- Pt2Au (I4/mmm, tetragonal): DFT (r2SCAN) average volume per atom 16.0 Å3/atom
- La3SbN (Cmmm, orthorhombic): r2SCAN+rVV10 5p orbital population per Sb atom (occupied states) 3.6, antimony 5p band centre (filled states only, Fermi level at zero) -2.80 eV, 2p orbital population per N atom (occupied states) 3.8, nitrogen 2p band centre (filled states only, Fermi level at zero) -3.39 eV
- NaAg2Br3 (I4/mmm, tetragonal): r2SCAN+rVV10 shifted to the HSE06 gap RI at 589 nm (polarization ⊥ c) 2.13, nc(589 nm) 2.11
- Chevrel-phase SnMo6S8: DFT (r2SCAN) Re εr at 633 nm wavelength 15, absorptive part ε2 of the complex permittivity for 633 nm light 12
- KCe2Br7 (Cmmm): r2SCAN+U shifted to the HSE06 gap static refractive index n(0) 1.70, high-frequency dielectric constant ε∞ 2.88, refractive index at 589 nm 1.72, optical anisotropy Δn in the long-wavelength limit 0.039, 589 nm birefringence 0.043, Abbe number (νd) 38
- LaSiBO5 (P3121): DFT (r2SCAN) electron effective mass for density of states calculations 43 m₀, effective conduction band density of states (300 K) 7e+21 per cm³, energy separation between the two lowest conduction bands 0.00 eV, hole effective mass mp* 1.5 m₀, mdh* 2.9 m₀, NV (300 K) 1.2e+20 per cm³
- Y4RuRh (C2/c, monoclinic): DFT (r2SCAN) unscreened Drude plasma energy 2.13 eV, smallest principal Drude plasma energy ħω_p 1.58 eV, energy of the lowest plasmon mode 11.86 eV, total solar absorptance of an opaque surface 46 %, T_lum (film thickness 10 nm) 26 %, hyperbolic bandwidth 0.00 eV
- AgAuZn (Cm, monoclinic): DFT (r2SCAN) volume-specific absorption cross-section σ_abs/V of a small sphere in H₂O (400–700 nm) 24 μm²/μm³, volume-specific absorption cross-section σ_abs/V of a small sphere in H₂O (700–1350 nm) 1.0 μm²/μm³
- Co3CrO8 (C2/m, monoclinic): r2SCAN+U+rVV10 mean Bader basin volume V_Bader of Co 6.7 Å³, mean Bader basin volume V_Bader of Cr 6.7 Å³, mean Bader basin volume V_Bader of O 11.8 Å³
- Cu2AuIn (Pmmn, orthorhombic): DFT (r2SCAN) hyperbolic bandwidth 0.00 eV, absorptive part ε2 of the interband dielectric function averaged from 800 to 2500 nm 15
- VW3Mo6 (P2_1/m, monoclinic): DFT (r2SCAN) ρλ along the worst axis 8.60 ×10⁻¹⁶ Ω m²
- NaLuCr2O8 (I-4m2): DFT (r2SCAN) electron effective mass for density of states calculations 1.2 m₀, effective conduction band density of states (300 K) 3.3e+19 per cm³, energy separation between the two lowest conduction bands 0.35 eV, hole effective mass mp* 5.3 m₀, mdh* 6.5 m₀, NV (300 K) 4.1e+20 per cm³